First-principles data

crystal & space group & method & result \\
\hline
ScZrAg$_6$ & C2/m & DFT (r2SCAN) & shortest Ag–Ag bond length 2.92 Å; minimum scandium–silver bond distance d$_{min}$ 2.92 Å; minimum zirconium–silver bond distance d$_{min}$ 2.92 Å \\
Li$_2$Mg$_3$H$_8$ & Cmce & DFT (r2SCAN) & minimum lithium–hydrogen bond distance d$_{min}$ 1.86 Å; minimum magnesium–hydrogen bond distance d$_{min}$ 1.89 Å \\
Zr$_4$RuRh$_3$ & P4/mmm & DFT (r2SCAN) & minimum zirconium–rhodium bond distance d$_{min}$ 2.83 Å; minimum zirconium–ruthenium bond distance d$_{min}$ 2.83 Å \\
C$_{18}$H$_{18}$N$_4$O$_8$S$_2$Zn & P$\bar{1}$ & r2SCAN+rVV10 & minimum hydrogen–oxygen bond distance d$_{min}$ 0.98 Å; minimum hydrogen–carbon bond distance d$_{min}$ 1.08 Å; minimum carbon–oxygen bond distance d$_{min}$ 1.25 Å; minimum nitrogen–carbon bond distance d$_{min}$ 1.31 Å; shortest C–C bond length 1.38 Å; minimum carbon–sulfur bond distance d$_{min}$ 1.69 Å \\
Rh$_2$Zn$_4$GeSi & P$\bar{6}$m2 & DFT (r2SCAN) & minimum rhodium–germanium bond distance d$_{min}$ 2.36 Å; minimum rhodium–silicon bond distance d$_{min}$ 2.36 Å; minimum rhodium–zinc bond distance d$_{min}$ 2.62 Å; shortest Zn–Zn bond length 2.64 Å \\
CsBaNbS$_4$ & P2$_1$/m & r2SCAN+rVV10 & minimum niobium–sulfur bond distance d$_{min}$ 2.27 Å; minimum barium–sulfur bond distance d$_{min}$ 3.17 Å; minimum cesium–sulfur bond distance d$_{min}$ 3.58 Å \\
La$_3$CuZn$_3$ & Imm2 & DFT (r2SCAN) & minimum copper–zinc bond distance d$_{min}$ 2.55 Å; shortest Zn–Zn bond length 2.69 Å; minimum lanthanum–copper bond distance d$_{min}$ 3.05 Å; minimum lanthanum–zinc bond distance d$_{min}$ 3.13 Å \\
C$_{10}$H$_6$N$_2$O$_4$ & C2/c & r2SCAN+rVV10 & minimum carbon–hydrogen bond distance d$_{min}$ 1.08 Å; minimum carbon–oxygen bond distance d$_{min}$ 1.21 Å; minimum oxygen–nitrogen bond distance d$_{min}$ 1.23 Å; shortest C–C bond length 1.33 Å; minimum carbon–nitrogen bond distance d$_{min}$ 1.40 Å \\